Simulation summary

[MACE-MPA-0 (machine-learned potential)] Cu3Ir2 (R-3m): K0 = 205 GPa
[PBEsol] copper aluminum ditelluride (P3m1): K0 = 55 GPa
[MACE-MPA-0 (machine-learned potential)] In2CoNiSb2 (R3m): K0 = 75 GPa
[PBEsol] BiScZrLa2Sb (Imm2): K0 = 69 GPa